mBEEF run on YBiV2O8 (I-4m2) finished: volume = 13.9 Å³/atom
PET-OMat-S (machine-learned potential) run on Ge4Si3C (Pm) finished: volume = 19.0 Å³/atom
MACE-MPA-0 (machine-learned potential) run on tetragonal W₅Fe (P4/mmm) finished: volume = 15.2 Å³/atom
MACE-MPA-0 (machine-learned potential) run on hexagonal PtIr₂Cu₃ (P6̄m2), under biaxial strain of +0.75% in the (0001) plane finished: volume = 13.7 Å³/atom
AM05 run on rhombohedral Sc₂SbSe (R3̄m) finished: volume = 22.0 Å³/atom
Stillinger-Weber (force field) run on monoclinic ZnHg₅Se₂Te₄ (Cm), under an applied pressure of 2 GPa finished: volume = 29.5 Å³/atom
DFT-PBEsol run on orthorhombic Ta₂NbV₃Mn₆ (Cmmm), under biaxial strain of +3% in the (010) plane finished: volume = 13.1 Å³/atom
DFT-PBEsol run on tetragonal Mg₂PtPd (P4/mmm) finished: volume = 15.4 Å³/atom